Calculated properties

Sc2OsTl (No. 225), (111) slab by r2SCAN+rVV10 => specific surface energy 1.52 J m-2
HKMG stack (TiN gate, 2.61 nm HfO2 HK, 0.4 nm SiO2 IL, contact plane containing 4 Ir, O plane containing 2 N) by PBEsol rigid separation => interfacial work of separation 5.12 J m-2
Zn4P6N12S (No. 217) by DFT-r2SCAN => bulk elastic modulus 165 GPa
Hf2Pd3Au3 (No. 115) by DFT-r2SCAN => calculated band gap 0.00 eV
BaCd2TeO6 (R3) by r2SCAN+rVV10 => magnetization M 0.00 μB per atom
RbPbBr3 (No. 62) by r2SCAN+rVV10 => heat of formation -1.46 eV/atom
SrYNi4 (F-43m) by DFT-r2SCAN => heat of formation -0.10 eV/atom
0.6-µm-thick GaAs layer doped at 1 × 10¹⁵ cm⁻³ by DFT-PBEsol => excess energy over the binary phases 0.0 meV atom⁻¹
NaAcTe2 (No. 225) by r2SCAN+rVV10 => magnetization M 0.00 μB per atom
ThSnS4 (I41/a) by r2SCAN+rVV10 => calculated band gap 1.15 eV
BiCl3 (No. 63) by r2SCAN+rVV10 => electron effective mass 0.56 m_0
GaSb at a strain of +1.4% by HSE with spin-orbit coupling, exact exchange interpolated by composition => energy of the lowest X or L valley above the Γ valley 0.250 eV